Calculated properties

Formula & Symmetry & Case & experimental value & Functional & Remark & Result \\
\hline
CdHgSTe (11-20) surface & P3m1 & 8.9 Å film & - & DFT-PBEsol & doubtful: it includes the strain energy of another functional's geometry & specific surface energy 0.2 J/m² \\
stannic oxide (SnO$_{2}$) & P3$_{1}$21 & (0001) slab, 6.3 Å film & SnO2 (P42/mnm): ionisation energy = 7.9 eV (valence band maximum relative to vacuum) & PBE+D3(BJ) & - & ionization potential (IP) 7.7 eV \\